DFT-PBEsol predicts that hexagonal AlFe6Ge (P-6m2) (FM) has a lowest zone-centre optic mode frequency (negative when imaginary) of 141.1 cm^-1.
DFT-r2SCAN gives In2Ga2P3Sb (Cm) a mass density of 4.832 g/cm³, a nearest-neighbor distance averaged over all atoms of 2.479 Å, an a-axis lattice constant of 13.81 Å, a lattice parameter b of 4.121 Å, a c-axis length of 7.156 Å and a β (conventional cell) of 99.93 deg.